Simulation summary

When HfCuRbS3 (space group Cmcm) is calculated with r2SCAN+rVV10, the enthalpy of formation is -1.49 eV per atom.

When Lu4C3 (space group I-43d) is calculated with r2SCAN+rVV10, the enthalpy of formation is -0.54 eV per atom.

We ran r2SCAN+rVV10 on WSb2 (space group C2/m) and found that its enthalpy of formation is 0.26 eV per atom.

When CrNdGeO5 (space group Pbam) is calculated with r²SCAN, the enthalpy of formation is -2.69 eV per atom.

We ran r²SCAN on ZrHf2O6 (space group Imma) and found that its enthalpy of formation is -3.74 eV per atom.

We ran r²SCAN on CsHf6O2(CN2)3F15 (space group P3m1) and found that its enthalpy of formation is -2.90 eV per atom.

We ran r²SCAN on Mg7Si2B10 (space group Pmn2_1) and found that its enthalpy of formation is -0.12 eV per atom.

When Sr4Al2Ir2SbAsO6 (space group P4mm) is calculated with r²SCAN, the enthalpy of formation is -2.37 eV per atom.